Compound; Symmetry; System; observed; Method; Result
Sn2Pt3S5Se5; P3m1, no. 156; pressure: 4 GPa; -; HSE06+D3(BJ); theoretical band gap 0.25 eV
TaVNi6; Pmm2, no. 25; under biaxial strain of +3.6% in the (010) plane, other dimensions fixed; -; SOGGA; "density of states within about 0.2 eV of the Fermi level 0.792 states/eV per atom; energy relative to the unstrained cell 47.19 meV/atom; mean in-plane stress, positive in tension 17.15 GPa"
C20H12F2N4O4; C2/c, no. 15; -; -; HSE06+D3(BJ); theoretical smallest direct gap 2.510 eV
silver niobate; R-3, no. 148; -; AgNbO3 (perovskite type): density = 6.782 g/cm³ (X-ray cell volume); DFT-r2SCAN; "density 6.126 g/cm³; mean distance to the nearest neighbour 2.001 Å; lattice constant a 5.359 Å; lattice constant c 16.27 Å; mean distance from the Nb site to its 3 nearest neighbours 1.901 Å"